Computed values

compound	case	functional	remark	result
bare TiN(100) surface	reaction [C6H6N]* + GaMe3 → Me* + [C6H6N]GaMe2 (GaMe3 = trimethylgallium) at a full inhibitor layer of aniline (bound by aniline → C6H6N* + ½ H2; 4.5 per nm²), 1.78 nm² cell	optB88-vdW//r²SCAN+rVV10	not checked against measurements	reaction energy from the separated reactants to the adsorbed products 1.45 eV; net reaction energy with reactants and products at infinite separation 1.52 eV
bare Cu(100)	reaction HfCp(NMe2)3 → C11H22HfN3* + H* (by C-H scission; HfCp(NMe2)3 = (cyclopentadienyl)tris(dimethylamido)hafnium), 1.01 nm² cell	r²SCAN+rVV10	not checked against measurements	reaction energy from the separated reactants to the adsorbed products -1.42 eV
(0001) facet of wurtzite-type ZnO bearing 5.6 bridging hydroxyl (OH) groups per square nanometer	reaction O-[C3H9Si]* + HfCl4 → O-HfCl3* + [C3H9Si]Cl at a full inhibitor layer of (dimethylamino)trimethylsilane (bound by SiMe3(NMe2) + H* → SiC3H9* + C2H7N; 2.8 per nm²), less one molecule per cell,, 1.44 nm² cell	rev-vdW-DF2//r²SCAN+rVV10	not checked against measurements; other bonds change too; the polar slab has an unscreened field	reaction energy from the separated reactants to the adsorbed products -1.41 eV; net reaction energy with reactants and products at infinite separation -1.44 eV
w-CoO(0001) with a bridging OH density of 5.7 × 10¹⁴ cm⁻² (Co native oxide model)	reaction [C4H9O3P]* + HfCl4 → Cl* + [C4H9O3P]HfCl3* at a full inhibitor layer of butylphosphonic acid (bound by BuPO3H2 → PC4H10O3* + H*; 2.8 per nm²), less one molecule per cell,, 1.40 nm² cell	rev-vdW-DF2//r²SCAN+rVV10	not checked against measurements; this method nearly closes the oxide's gap	reaction energy from the separated reactants to the adsorbed products -1.88 eV
amorphous Si3N4 with 4.3 NH2 and 4.3 NH per nm²	reaction N-[C6H12BO2]* + HfCl4 → N-HfCl3* + [C6H12BO2]Cl at a full inhibitor layer of pinacolborane (bound by HBpin + H* → BC6H12O2* + H2; 1.7 per nm²), 1.16 nm² cell	r²SCAN+rVV10	not checked against measurements; its edge-sharing tetrahedra may be unusually reactive; one patch of a glass that a learned potential made; the slab has a lower form	reaction energy from the separated reactants to the adsorbed products -1.13 eV; net reaction energy with reactants and products at infinite separation -0.18 eV
amorphous HfO2 with 6.7 OH per nm²	reaction O-H* + Hf(NMe2)4 → O-Hf(NMe2)3* + HNMe2 (Hf(NMe2)4 = tetrakis(dimethylamido)hafnium) at a full inhibitor layer of (dimethylamino)dimethyl(3,3,3-trifluoropropyl)silane (bound by SiMe2(C2H4CF3)(NMe2) + H* → SiC5H10F3* + C2H7N; 1.7 per nm²), 1.19 nm² cell	ωB97M-V//r²SCAN+rVV10	not checked against measurements; a surface atom is drawn up, over an unknown barrier; one patch of a glass that a learned potential made	reaction energy from the separated reactants to the adsorbed products -0.91 eV; net reaction energy with reactants and products at infinite separation -0.33 eV
Ru(0001), with a quarter layer of O in hcp hollows (2×2)	reaction Ru(EtCp)2 → C14H17Ru* + H* (by C-H scission, on the surface's metal atoms; Ru(EtCp)2 = bis(ethylcyclopentadienyl)ruthenium) at a full inhibitor layer of butanethiol (bound by BuSH → C4H9S* + ½ H2; 5.7 per nm²), less one molecule per cell,, 1.76 nm² cell	optB88-vdW//r²SCAN+rVV10	not checked against measurements; the reference layer relaxed to a lower form	reaction energy from the separated reactants to the adsorbed products 1.10 eV
bare Mo(110)	reaction [O]* + Mo(cht)(CO)3 → [O]Mo(cht)(CO)2* + CO (Mo(cht)(CO)3 = tricarbonyl(cycloheptatriene)molybdenum) at a full inhibitor layer of acetic acid (bound by AcOH → C2H3O* + O* + ½ H2; 3.9 per nm²), 1.54 nm² cell	optB88-vdW//r²SCAN+rVV10	not checked against measurements; a spectator ligand has slipped on or left its metal	reaction energy from the separated reactants to the adsorbed products -0.04 eV
amorphous MoO3 with 4.1 OH per nm² (a model of molybdenum's native oxide), carrying the product of Mo(MeCp)(CO)2(NO) → Mo(MeCp)(CO)(NO)* + CO	reaction Mo(MeCp)(CO)(NO)* + H2 → MoH(CO)(NO)* + MeCpH, 1.46 nm² cell	optB88-vdW//r²SCAN+rVV10	not checked against measurements; its electronic state is in doubt; one patch of a glass that a learned potential made; the precursor's own reaction is doubtful	net reaction energy with reactants and products at infinite separation 1.67 eV; energy required to desorb the gaseous product 1.16 eV
methylated amorphous SiO2 with 2.8 × 10¹⁴ Si-CH3/cm² and 1.4 × 10¹⁴ OH/cm² (SiOCH model)	reaction C7H5O2* + H* → C6H6 + CO2* at a full inhibitor layer of benzoic acid (bound by PhCOOH + OH* → C7H5O2* + H2O; 0.7 per nm²), 1.45 nm² cell	rev-vdW-DF2//r²SCAN+rVV10	r2SCAN+rVV10 missed its lab check on layers' densities and losses; one patch of a glass that a learned potential made; the slab may have a lower form	energy of reaction to the separated products 2.33 eV
distorted cubic TaN(100), bare	reaction Hf(NMe2)4 → Hf(NMe2)3* + NMe2* (Hf(NMe2)4 = tetrakis(dimethylamido)hafnium) at a full inhibitor layer of (dimethylamino)trimethylsilane (bound by SiMe3(NMe2) → SiC5H14N* + ½ H2; 1.9 per nm²), 1.54 nm² cell	rev-vdW-DF2//r²SCAN+rVV10	not checked against measurements; its electronic state is in doubt; the ideal slab's distortion is peculiar to this cell	reaction energy from the separated reactants to the adsorbed products -0.15 eV
hydroxylated (-111) surface of monoclinic ZrO2, with 4.5 bridging OH groups per nm²	reaction MoCl5 → MoCl4* + Cl* at a full inhibitor layer of trimethoxy(propyl)silane (bound by Si(nPr)(OMe)3 + H* → SiC5H13O2* + CH4O; 2.3 per nm²), less one molecule per cell,, 1.33 nm² cell	optB88-vdW//r²SCAN+rVV10	not checked against measurements; in the adsorbed product the ligand only bridges to the surface; other bonds change too	reaction energy from the separated reactants to the adsorbed products -3.10 eV
bare Co(0001) slab	reaction Ru(EtCp)2 → C14H17Ru* + H* (by C-H scission; Ru(EtCp)2 = bis(ethylcyclopentadienyl)ruthenium) at a full inhibitor layer of trimethoxy(propyl)silane (bound by Si(nPr)(OMe)3 → SiC6H15O3* + ½ H2; 1.4 per nm²), less one molecule per cell,, 1.47 nm² cell	optB88-vdW//r²SCAN+rVV10	not checked against measurements	reaction energy from the separated reactants to the adsorbed products -0.88 eV
bare W(110)	reaction WF6 → WF5* + F* at a full inhibitor layer of bis(dimethylamino)dimethylsilane (bound by SiMe2(NMe2)2 → SiC4H12N* + C2H6N*; 1.3 per nm²), less one molecule per cell,, 1.48 nm² cell	rev-vdW-DF2//r²SCAN+rVV10	not checked against measurements; other bonds change too	reaction energy from the separated reactants to the adsorbed products -3.90 eV
Si(100)-(2×1), with one H on each dimer atom, carrying the product of Ru(dmbd)(CO)3 → Ru(dmbd)(CO)2* + CO	reaction Ru(dmbd)(CO)2* + H2 → RuH(CO)2(dmbd·H)* (and then RuC8H12O2 leaves to the gas), 1.18 nm² cell	rev-vdW-DF2//r²SCAN+rVV10	not checked against measurements	reaction energy from the separated reactants to the adsorbed products 0.19 eV; net reaction energy with reactants and products at infinite separation 0.57 eV; energy required to desorb the gaseous product 0.38 eV
Ge(100)-(2×1) with two H per dimer, one on each dimer atom	reaction Ge-H* + MoOCl4 → Ge-MoOCl3* + HCl, 1.28 nm² cell	r²SCAN+rVV10	not checked against measurements	reaction energy from the separated reactants to the adsorbed products -0.49 eV; net reaction energy with reactants and products at infinite separation -0.23 eV; energy required to desorb the gaseous product 0.26 eV
bare Pt(111)	reaction MoCl5 → MoCl4* + Cl* at a full inhibitor layer of butanal (bound by butanal → C4H7O* + ½ H2; 5.4 per nm²), 1.67 nm² cell	rev-vdW-DF2//r²SCAN+rVV10	not checked against measurements; a product has no bond to the surface, and might desorb; the inhibitors move aside, over an unknown barrier; the reference layer relaxed to a lower form	reaction energy from the separated reactants to the adsorbed products -0.01 eV
disordered RuO2 layer on Ru(0001), with 3.8 OH per nm² (a model of ruthenium's native oxide)	reaction RuCpEt(CO)2 → Ru(C5H5)Et(CO)* + CO* (RuCpEt(CO)2 = dicarbonyl(cyclopentadienyl)(ethyl)ruthenium), 1.57 nm² cell	optB88-vdW//r²SCAN+rVV10	not checked against measurements; its electronic state is in doubt; one patch of a glass that a learned potential made	reaction energy from the separated reactants to the adsorbed products -0.63 eV
amorphous Ta2O5 film surface with an areal OH density of 4.7/nm²	reaction O-[C5H13O2Si]* + MoCl5 → O-MoCl4* + [C5H13O2Si]Cl at a full inhibitor layer of trimethoxy(propyl)silane (bound by Si(nPr)(OMe)3 + H* → SiC5H13O2* + CH4O; 1.6 per nm²), 1.27 nm² cell	rev-vdW-DF2//r²SCAN+rVV10	not checked against measurements; one patch of a glass that a learned potential made; the slab has a lower form	reaction energy from the separated reactants to the adsorbed products -0.46 eV; net reaction energy with reactants and products at infinite separation -0.15 eV
bare TiC(100) surface	reaction HfCp(NMe2)3 → Hf(C5H5)(NMe2)2* + NMe2* (HfCp(NMe2)3 = (cyclopentadienyl)tris(dimethylamido)hafnium), 1.21 nm² cell	rev-vdW-DF2//r²SCAN+rVV10	not checked against measurements	reaction energy from the separated reactants to the adsorbed products -1.72 eV
amorphous WO3 with 4.1 OH per nm² (a model of tungsten's native oxide), carrying the product of O-H* + Ru(EtCp)(NC4H4) → O-Ru(EtCp)* + pyrrole	reaction Ru(EtCp)* + H2 → RuH* + EtCpH, 1.46 nm² cell	optB88-vdW//r²SCAN+rVV10	not checked against measurements; one patch of a glass that a learned potential made; the reference surface relaxed to a lower form	reaction energy from the separated reactants to the adsorbed products 0.32 eV; ΔE_rxn (separated reactants → separated products, surface annealed) 2.76 eV
clean C54-TiSi2(001) surface	reaction Ru(PhEt)(Et-chd) → Ru(PhEt)* + Et-chd* (with further changes of bonds; Ru(PhEt)(Et-chd) = (1-ethyl-1,4-cyclohexadiene)(ethylbenzene)ruthenium), 1.57 nm² cell	optB88-vdW//r²SCAN+rVV10	not checked against measurements; other bonds change too; the slab has a lower form	reaction energy from the separated reactants to the adsorbed products -3.41 eV
bare NiAl(110) surface	reaction [C4H9S]* + Hf(NMe2)4 → NMe2* + [C4H9S]Hf(NMe2)3 (Hf(NMe2)4 = tetrakis(dimethylamido)hafnium) at a full inhibitor layer of butanethiol (bound by BuSH → C4H9S* + ½ H2; 6.5 per nm²), 0.92 nm² cell	rev-vdW-DF2//r²SCAN+rVV10	not checked against measurements; a surface atom is drawn up, over an unknown barrier	reaction energy from the separated reactants to the adsorbed products 1.38 eV
Si0.5Ge0.5(100)-(2×1), with one H on each dimer atom	reaction Si-H* + Hf(NMe2)4 → Si-NMe2* + HfH(NMe2)3 (Hf(NMe2)4 = tetrakis(dimethylamido)hafnium), 1.22 nm² cell	ωB97M-V//r²SCAN+rVV10	not checked against measurements; one random arrangement of the alloy	reaction energy from the separated reactants to the adsorbed products -0.25 eV; energy required to desorb the gaseous product 0.53 eV